DFT results

We ran r2SCAN-D4/SMD//B3LYP-D4 with no outer waters on the aqueous conversion of [Ce(C6H6NO6)(H2O)5] (distorted capped square antiprismatic, doublet, ligand bound by 1 amine N and 3 carboxyl O) to [Ce(C6H6NO6)(H2O)4] (dodecahedral, doublet, ligand bound by 1 amine N and 3 carboxyl O) (balanced by liquid water; ligand, in any protonation state: nitrilotriacetate) (remark: not checked against measurements; Ce's f orbital was held fixed, which can move it by several kJ/mol) and found that its standard-state Gibbs free energy change (25 °C) is 1.4 kJ mol⁻¹.